Computed values

- amorphous In-Ga-Zn-O (In:Ga:Zn = 5:1:6), O atom (bonded to 2 In and 2 Zn; 3.31 Å from the defect) at an O vacancy holding two H (charge +2; as one H on metal and a hydroxyl; the missing O was bonded to 2 In and 1 Ga; nearest metals Ga at 1.8 Å, In at 2.3 Å, In at 2.4 Å, Zn at 3.4 Å and Zn at 3.7 Å): LAK on r2SCAN geometries (remark: such values missed their lab check; a learned potential made the glass) ¹⁷O quadrupolar coupling constant C_Q -2.97 MHz
- tetragonal molybdenum disilicide (I4/mmm), one S atom captured by the Mo monovacancy, S neighboring 5 Si, incl. Mo vacancy formation, μ_S from H₂S with H₂ as product, μ_Mo from pure Mo: r2SCAN+rVV10 on rescaled r2SCAN geometries (remark: not checked against measurements; vacancy energies converge slowly with the cell's size in this crystal) solution energy E_sol excluding zero-point energy 5.79 eV, solution energy with zero-point vibrational energy (ZPVE) evaluated at the r2SCAN level 5.70 eV
- α-cristobalite SiO₂(101) with an F coverage of 4.9 nm⁻², etch step (*O)SiF3 + Cl(g) → *O• + SiClF3(g) (Cl• breaking the last Si-O back bond, from the Si side; once the site has reacted with 2 HF), simulation cell with a 1.63 nm² cross-section parallel to the surface: RPBE//r2SCAN+rVV10 (remark: not checked against measurements; without the halogen atom's spin-orbit coupling) reactant adsorption energy before reaction (negative means binding) 0.25 eV, net reaction energy including product desorption, relative to the separated reactants 0.56 eV, reaction energy with products still adsorbed, relative to the separated reactants 0.70 eV
- gaseous In(SH)3, name: tris(sulfanyl)indium: G0W0@ωB97X-D3(BJ)//ωB97X-D3(BJ) (remark: not checked against measurements) vertical ionization energy from occupied level 2 (counted from the HOMO, degenerate levels as one) 10.6 eV, vertical ionization energy from occupied level 3 (counted from the HOMO, degenerate levels as one) 10.8 eV, vertical ionization energy from occupied level 4 (counted from the HOMO, degenerate levels as one) 12.9 eV, vertical ionization energy from occupied level 5 (counted from the HOMO, degenerate levels as one) 14.2 eV, vertical ionization energy from occupied level 6 (counted from the HOMO, degenerate levels as one) 14.8 eV, vertical ionization energy from occupied level 7 (counted from the HOMO, degenerate levels as one) 22.0 eV
- 4H-silicon carbide, arsenic dopant on a silicon site adjacent to a phosphorus dopant on a carbon site, C_h–Si_k site pair, total magnetization 1 μ_B (q = +1) and 0 μ_B (q = 0): DD-r2SCAN (remark: one charge is never the lowest (negative U); the same atoms are lower as another defect; such values missed their lab check) vertical emission energy for radiative capture of an electron by the defect in charge state +1 0.26 eV, optical ionization energy (vertical) for electron detrapping from charge 0 1.59 eV, vertical PL energy, valence band hole captured by the defect at q = 0 1.92 eV, vertical valence-band-to-defect transition energy, initial charge +1 3.24 eV
- near-interface Ga dangling bond backed by three N, HfO₂ on GaN(0001), 0.7 Å into the GaN from interface 1, the Ga face, (0001), of GaN against HfO2, total charge 0, reaction: Ga• + HF → Ga-F + H: r2SCAN+rVV10 + transition-state theory with a kT/h prefactor (remark: one path at one site in one model; the released atom ends up bonded, not free; not checked against measurements) order of magnitude, log10(k/s⁻¹), of the forward rate with zero-point vibrational energy correction at 125 °C 4.9, order of magnitude, log10(k/s⁻¹), of the forward rate with zero-point vibrational energy correction at 400 °C 8.4
- isolated Ru(ads) on biaxially strained Ag(111) (ε = −1.5%, compressive): GGA-PBEsol (remark: the same calculation in r2SCAN+rVV10 missed its lab check on metal adatoms) energy change on adsorbing an isolated atom on the surface (negative if bound) -3.034 eV
- isolated slab with 6 metal-atom layers built from bulk antipolar Pbca ZrO₂ in the (001) orientation, Miller indices referred to the 10.1 × 5.3 × 5.1 Å cell, unpassivated, 1 Ge_Zr per 53 Å² surface cell, dopants in the outermost cation layer: LDA on r2SCAN+rVV10 geometries (remark: not checked against measurements) dopant solution energy (source: rutile GeO₂, sink: monoclinic ZrO₂) -0.023 eV per Ge, E_vac offset change vs. undoped film (dopant-side face − far face) 0.28 eV
- HfSiO4 (I41/amd), Sb migration by the interstitial mechanism, path: the lowest for long-range travel along one line, charge +3: GGA-PBEsol (remark: a rival form or path lies close; not checked against measurements) lowest eigenvalue of the saddle-point elastic dipole tensor relative to the orientation-averaged ground state (positive for lattice expansion) -7.6 eV, second-largest eigenvalue of the migration dipole tensor P_sad − ⟨Pgs⟩, ground state averaged over its orientations, positive sign for dilation -5.3 eV, largest principal value of the saddle-point elastic dipole tensor relative to the orientationally averaged ground-state dipole tensor (positive for lattice expansion) -1.2 eV
- HF₂⁻-induced rupture of the Ge–Ge bond in the model germanium cluster Ge(OH)₃-GeH₃ in water with NH₄⁺ present, extra explicit H2O: 3, etchant: 1 mol/L, preassociated, mechanism: associative: PBE0-D3(BJ)/SMD//B3LYP-D4 (remark: this method missed its lab check; the change with temperature is unreliable; ωB97M-V's barriers for Ge and SiGe are far above those from measured etch rates) log10 of the Eyring rate constant per bond (s⁻¹) at 80 °C and 1 M preassociated etchant -10.1
- gaseous ReBr2, name: rhenium dibromide: G0W0@ωB97X-D3(BJ)//ωB97X-D3(BJ) (remark: not checked against measurements) vertical ionization energy from occupied level 7 (counted from the HOMO, degenerate levels as one) 12.6 eV, vertical ionization energy from occupied level 8 (counted from the HOMO, degenerate levels as one) 13.1 eV, vertical ionization energy from occupied level 9 (counted from the HOMO, degenerate levels as one) 13.8 eV, vertical ionization energy from occupied level 10 (counted from the HOMO, degenerate levels as one) 23.5 eV, vertical ionization energy from occupied level 11 (counted from the HOMO, degenerate levels as one) 24.0 eV
- tetragonal P42/nmc HfO₂ with Tm substituting 6.25% of the cation sites and charge-compensating vacancies on 1.56% of the O sites, 0 GPa, Hf₃₀Tm₂O₆₃ quasirandom supercell, single configuration: r2SCAN+rVV10 effective CN of Tm 7.7, average length of bonds to Tm 2.298 Å, effective CN of Hf 6.7, average length of bonds to Hf 2.142 Å, effective CN of O 3.4, average length of bonds to O 2.150 Å
- the aqueous reaction H3PO4 + Si(OH)2(CF3)(OSiH3) → Si(OH)2(CF3)(OP(O)(OH)2) + SiH3(OH), undissociated molecules at 1 mol/L in pure water, no explicit solvent: DLPNO-CCSD(T)/CBS//B3LYP-D4 plus ωB97M-V/SMD solvation (remark: checked against only a few measurements) ΔG at 25 °C 20.6 kJ mol⁻¹
- a bilayer of α-In2Se3-type Al2Te3 (fourfold side down) on α-In2Se3-type Al2Te3 (fourfold side up) sliding from AcBbA BcCaB to AcBbA CaAbC stacking, sites lettered from the bottom, anions in capitals: r2SCAN+rVV10 (remark: this method missed its lab check) FK-model width of a shear domain boundary 4.55 nm
- Cl-covered Ge(110), reaction SiH4(g) + Cl* → SiH3* + HCl(g) (exchange with a surface group; the two bonds swap partners) at a surface Ge atom, cell cross-section 1.36 nm² parallel to the surface: transition-state theory on HSE06-D3(BJ)//r2SCAN+rVV10 (remark: not checked against measurements; includes the strain of a crowded layer) common logarithm of the barrier-crossing frequency per free site, in s⁻¹, from the gas at 1 Torr and 300 °C -18.6, common logarithm of the barrier-crossing frequency per free site, in s⁻¹, from the gas at 1 Torr and 400 °C -15.4, common logarithm of the barrier-crossing frequency per free site, in s⁻¹, from the gas at 1 Torr and 500 °C -13.0
- interstitial hydrogen in amorphous indium germanium oxide (In:Ge = 5:1), average over samples, Fermi energy at the conduction band bottom, with respect to ½H₂: HSE (remark: a learned potential made the glass; the activation energy is too high, to judge by measurements on In-Ga-Zn oxides) E_form,min + E_mig (long-range), charge +1 -0.22 eV